DFT results

Compound & Symmetry & Method & Result \\
\hline
Bi$_2$Ba$_2$O$_7$ & Imma & r2SCAN & electron m* (∥ c) 0.32 m_e; electron effective mass along b 0.33 m_e; a-axis electron effective mass 0.40 m_e \\
OsSc$_2$BiO$_8$ & Cmmm & r2SCAN & electron m* (∥ c) 0.13 m_e; a-axis electron effective mass 0.72 m_e; electron effective mass along b 4.6 m_e \\
Bi2AlSe2BrCl4 & P-1, no. 2 & r2SCAN+rVV10 & electron effective mass along b 0.14 m_e; effective electron mass at 11° to the a* axis 0.27 m_e; electron effective mass perpendicular to the ab plane 9.2 m_e \\
Ca$_2$SrAsCl$_3$ & P4/mmm & r2SCAN+rVV10 & electron effective mass in the ab plane 0.51 m_e; electron m* (∥ c) 0.66 m_e \\
C8H17N3O5 & P21 & r2SCAN+rVV10 & electron effective mass along an axis tilted 7 degrees from [101] 5.2 m_e; electron effective mass along b 6.3 m_e; electron effective mass along an axis tilted 17 degrees from [10$\bar{1}$] 17 m_e \\
LiZn(SO4)F & Pnma & r2SCAN & electron effective mass along b 0.41 m_e; a-axis electron effective mass 0.61 m_e; electron m* (∥ c) 0.65 m_e \\
MgCaSbI & R$\bar{3}$m & r2SCAN+rVV10 & electron effective mass in the ab plane 0.28 m_e; electron m* (∥ c) 2.4 m_e \\
C$_{18}$H$_6$Mg$_3$O$_{12}$ & R$\bar{3}$ & r2SCAN+rVV10 & electron effective mass in the ab plane 4.1 m_e; electron m* (∥ c) 7.4 m_e \\